DFT-PBE gives Al8C3Si3 (Cm) ((001) biaxial strain, ε = -2%) a DOS within ~0.4 eV of EF of 0.194 states/eV per atom and an average in-plane stress (tensile positive) of -3.999 GPa.
DFT (LDA) predicts that Ru2B3 (P6_3/mmc) ((10-10) biaxial strain, ε = +1%) has a DOS within ~0.2 eV of EF of 0.209 states/eV per atom, a strain energy per atom of 3.820 meV/atom and an average in-plane stress (tensile positive) of 6.805 GPa.